DFT results

Task: estimate the WC result for the (110) surface of CsPdCl3 (Ibam) (8.3 Å film).
Answer: calculated min. direct gap 1.246 eV

Q: What does HISS give for As2 In3 Sb1(110) surface (Cmc2$_{1}$) (4.3 Å film)?
A: The calculated min. direct gap is 2.671 eV.

Q: What does HSE12s give for a sheet of HfSTe (P3m1) (1 layer)?
A: The calculated min. direct gap is 1.247 eV.

Task: estimate the HSE12s result for F2 Ra2 Te1(100) surface (I4/mmm) (4.4 Å film).
Answer: calculated min. direct gap 2.238 eV